When an m-ZrO$_2$ (010) slab in vacuum (P21/c, 6 cation layers) (HF uptake: 1 per 27 Å² per face) is calculated with PBEsol on r²SCAN+rVV10 geometries (remark: not checked against measurements), the surface energy γ (mean of both faces, relative to the crystal and free HF at 0 K) is 0.28 J m⁻², the formation energy relative to monoclinic P21/c bulk and gas-phase HF at 0 K is 79.6 meV per cation and the adsorption energy per HF relative to the bare film (negative if favorable) is -1.749 eV.
When a free-standing (0001) film of 4 cation layers cut from hexagonal (P-3m1) La2O3 (indexed on a 3.9 × 3.9 × 6.1 Å cell, in-plane lattice relaxed, with areas as cut, bare) is calculated with r²SCAN+rVV10 (remark: not checked against measurements), the surface energy γ (mean of both faces) is 0.92 J m⁻², the energy relative to the bulk hexagonal (P-3m1) phase is 381.7 meV per cation and the vacuum-level difference ΔE$_{vac}$ between the two sides (absolute value) is 0.01 eV.
When a free-standing (111) film of 8 cation layers cut from non-polar orthorhombic (Pbcn) HfO2 (indexed on a 4.9 × 5.7 × 5.2 Å cell, bare) is calculated with r²SCAN on r²SCAN+rVV10 geometries (remark: not checked against measurements), the surface energy γ (mean of both faces) is 1.49 J m⁻², the energy measured from that of the bulk P21/c monoclinic structure is 371.8 meV per cation, the parent-crystal ΔE vs. bulk monoclinic (P21/c) is 92.7 meV per cation and the vacuum-level difference ΔE$_{vac}$ between the two sides (absolute value) is 0.00 eV.
We ran r²SCAN on r²SCAN+rVV10 geometries on a free-standing brookite TiO$_2$(001) slab with 6 cation layers (indexed to lattice parameters 9.2, 5.4 and 5.1 Å, clean slab with relaxed in-plane lattice vectors, areas of the bulk-truncated slab) (remark: not checked against measurements) and found that its surface energy γ (mean of both faces) is 1.13 J m⁻² and its vacuum-level difference ΔE$_{vac}$ between the two sides (absolute value) is 0.00 eV.
When an unsupported w-GaN(10$\bar{1}$0) film (P6_3mc, 6 cation layers) ((2×1) surface cell of 33 Å², 1 H$_2$O adsorbed per side) is calculated with PBEsol on r²SCAN+rVV10 geometries (remark: the same calculation in r2SCAN+rVV10 missed its lab check), the surface energy γ (mean of both faces, relative to the crystal and free H2O at 0 K) is 0.63 J m⁻² and the adsorption energy per H$_2$O relative to the bare film (negative if favorable) is -2.347 eV.
When an m-Hf$_{0.5}$Zr$_{0.5}$O$_2$ (110) slab in vacuum (P21/c, 8 cation layers) (alternating Hf/Zr layers, coverage of 3 H$_2$O per 38 Å² surface cell on each side) is calculated with one-shot HSE06 on r²SCAN+rVV10 orbitals and geometries (remark: the same calculation in r2SCAN+rVV10 missed its lab check), the surface energy γ (mean of both faces, relative to the crystal and free H2O at 0 K) is -0.21 J m⁻² and the adsorption energy per H$_2$O relative to the bare film (negative if favorable) is -1.313 eV.
When a free-standing (0001) film of 6 cation layers cut from wurtzite (P63mc) ZnO (2×2 cell, with 2 × (Cl⁻ added on the positive face and H⁺ added on the negative face) per 36 Å² cell) is calculated with one-shot HSE06 on r²SCAN+rVV10 orbitals and geometries (remark: not checked against measurements), the surface energy γ (mean of both faces, relative to the crystal and free HCl at 0 K) is 0.07 J m⁻² and the ΔE vs. bulk WZ (P63mc) + free HCl at 0 K is 13.8 meV per cation.
When an unsupported w-AlN(0001) film (P6_3mc, 10 cation layers) ((2×2) surface cell, OH⁻ on the positive face and H⁺ on the negative face, 3 of each added per 33 Å²) is calculated with one-shot HSE06 on r²SCAN+rVV10 orbitals and geometries (remark: not checked against measurements), the surface energy γ (mean of both faces, relative to the crystal and free H2O at 0 K) is -0.01 J m⁻² and the ΔE vs. bulk WZ (P63mc) + free H$_2$O at 0 K is -1.5 meV per cation.
We ran rev-vdW-DF2 on Al$_3$Nb(2 1 3) surface in I4/mmm, #139 (outer planes as cut: Al/Nb/Al/Al at depths of 0.0/0.4/0.7/1.1 Å, axes: 3.8 × 3.8 × 8.6 Å) (remark: not checked against measurements) and found that its surface energy γ (at mid-range chemical potentials) is 2.20 J m⁻², its surface energy γ (Al-poor limit) is 2.15 J m⁻² and its surface energy γ (Al-rich limit) is 2.25 J m⁻².
We ran rev-vdW-DF2 on the (211) surface of NiSi2 in Fm-3m (remark: not checked against measurements; in this method the crystal is unstable against its neighbouring phases) and found that its surface energy γ is 1.43 J m⁻².
When TiAl$_3$(2 1 1) surface in I4/mmm, #139 (outer planes as cut: Ti/Al/Al/Al at depths of 0.0/0.4/0.8/1.3 Å, axes: 3.8 × 3.8 × 8.6 Å) is calculated with rev-vdW-DF2 (remark: not checked against measurements), the surface energy γ (at mid-range chemical potentials) is 2.32 J m⁻², the surface energy γ (Al-poor limit) is 2.22 J m⁻² and the surface energy γ (Al-rich limit) is 2.41 J m⁻².
When NiSi(1 1 0) surface in Pnma, #62 (outer planes as cut: Si/Si/Ni2/Si at depths of 0.0/0.4/0.9/1.4 Å, axes: 5.2 × 3.4 × 5.6 Å) is calculated with RPBE//rev-vdW-DF2 (remark: not checked against measurements), the surface energy γ (at mid-range chemical potentials) is 1.46 J m⁻².